Simulation summary

Crystal	Space group	Case	Theory	Remark	net Bader charge of vanadium [e]	d_min(V-Ru) [angstrom]	z(V) − z(topmost host atom) [angstrom]	V magnetic moment [μB]
hexagonal elemental ruthenium (Ru)	P63/mmc	decohesion at a (0001) layer of vanadium atoms substituting for ruthenium, Γ_V = 3.95 nm⁻² (1 per 4 primitive 2D cells), cell charge q = 0, cut between atomic planes spaced by 2.13 Å, post-cleavage state with V on the geometry-optimized surface	DFT-r2SCAN	r2SCAN probably overstates the clean faces' magnetism	1.06	2.51	-0.07	0.41